interstitial In near the interface of amorphous SiO2 on amorphous InGaZnO4 (model 2), 0.6 Å into the amorphous SiO2 from interface 1, bonded to 6 O at charge +3, bonded to 6 O at charge +1, Fermi level at the VBM of amorphous InGaZnO4, against tetragonal In by DFT-r2SCAN (remark: one site in one model; includes a wider rearrangement of the stack; not converged with the cell's size; not checked against measurements) -> formation energy (q = +3) -5.03 eV
near-interface H interstitial in GeO$_2$/Ge(110), 1.8 Å into the amorphous GeO2 from interface 2, bonded to 1 O at charge +1, bonded to 1 O at charge -1, Fermi level at the VBM of Ge, against H2 molecules by DFT-HSE06 (remark: one site in one model; its depth differs with its charge; not checked against measurements) -> formation energy (q = +1) -0.21 eV
adsorbed cyclo[CCCHCHCH] on η2-phase CuAl(001) with Al/Cu termination (lattice axes ordered b < c < a) by r²SCAN+rVV10//rev-vdW-DF2 (remark: the same calculation in rev-vdW-DF2 missed its lab check) -> reaction energy of formation from gaseous CH$_4$ and gaseous H$_2$ 6.45 eV
As_Al defect near the Al$_2$O$_3$/In$_{0.5}$Ga$_{0.5}$As(001) interface with cation termination, 2.1 Å into the amorphous Al2O3 from interface 1, the upper cation-terminated (001) face of In0.5Ga0.5As against Al2O3, at a site bonded to 6 O, Fermi level at the VBM of In0.5Ga0.5As, against grey As and fcc Al by DFT-HSE06 (remark: one site in one model; includes a wider rearrangement of the stack; not converged with the cell's size; a hybrid's energy for a metal is a doubtful reference; not checked against measurements) -> formation energy (q = 0) 5.62 eV
interstitial H near the interface of ZrO2/SiO2 on Si(001), 2.1 Å into the amorphous SiO2 from interface 2, the first interface of SiO2 with ZrO2, bonded to 1 O at charge +1, bonded to 1 Zr at charge -1, Fermi level at the VBM of Si, against H2 molecules by HISS (remark: one site in one model; not checked against measurements) -> formation energy (q = +1) -0.46 eV, formation energy (q = 0) 2.35 eV, formation energy (q = -1) 0.89 eV
Ni(CO) adsorbed on Ni-terminated δ-Ni$_2$Si(100) (axes b < a < c) precovered with 5.7 CO per nm², 1.05 nm² surface supercell by r²SCAN+rVV10//rev-vdW-DF2 (remark: the same calculation in rev-vdW-DF2 missed its lab check on clean surfaces) -> formation energy referenced to solid Ni and gas-phase CH$_4$, H$_2$O and H$_2$ 1.26 eV, coverage-induced change in adsorption energy from the clean surface (positive if weaker) 0.06 eV
Hf_In defect near the interface between amorphous HfO$_2$ and the amorphous In$_2$O$_3$ beneath it, 6.6 Å into the amorphous In2O3 from interface 1, at a site bonded to 6 O, Fermi level at the VBM of amorphous In2O3, against hcp Hf and tetragonal In by HISS (remark: one site in one model; a hybrid's energy for a metal is a doubtful reference; not checked against measurements) -> formation energy (q = +1) -8.77 eV
interstitial H near the interface of Si$_3$N$_4$ with Al$_{0.25}$Ga$_{0.75}$N of either polarity, 5.7 Å into the amorphous Si3N4 from interface 2, the N face, (000-1), of Al0.25Ga0.75N against Si3N4, bonded to 1 N at charge +1, bonded to 1 Si at charge -1, Fermi level at the VBM of Al0.25Ga0.75N, against H2 molecules by HISS (remark: one site in one model; its rebonding leaves an atom further out short of a bond; the H stays a proton, with its electrons on the stack's own atoms; not checked against measurements) -> formation energy (q = 0) 2.22 eV
atomic Si adsorbed on Ni/Si-terminated NiSi(111) precovered with 2.6 Si per nm², 1.16 nm² cell by RPBE//rev-vdW-DF2 (remark: the same calculation in rev-vdW-DF2 missed its lab check on clean surfaces) -> reaction energy of formation from gaseous SiH$_4$ and gaseous H$_2$ 0.34 eV, coverage-induced change in adsorption energy from the clean surface (positive if weaker) 0.82 eV
Cl interstitial in amorphous In-Ga-O (In:Ga = 1:5), at a site where it rests at charge -1 as a chloride ion, with Cl bonded to Ga at 2.51 Å, Fermi level at the conduction band minimum, against ½Cl2 by HSE06 (relaxed in HSE06) (remark: a learned potential made the glass; not checked against measurements; one site in one model) -> defect formation energy, q = -1 -1.61 eV
SiHI2 adsorbed on Ru/Si-terminated CsCl-type RuSi(110) precovered with 3.1 PF3 per nm², 0.97 nm² surface supercell by optB88-vdW//rev-vdW-DF2 (remark: the same calculation in rev-vdW-DF2 missed its lab check on clean surfaces) -> E$_f$ [HI(g)/SiH$_4$(g)/H$_2$(g) reference] -2.92 eV, coverage-induced change in adsorption energy from the clean surface (positive if weaker) 0.52 eV
Ni(dmap) adsorbed on Al-terminated NiAl(100), dmap: 1-dimethylamino-2-propoxide by RPBE//rev-vdW-DF2 (remark: the same calculation in rev-vdW-DF2 missed its lab check) -> formation energy w.r.t. Ni(s) + CH$_4$(g) + H$_2$O(g) + NH$_3$(g) + H$_2$(g) 3.73 eV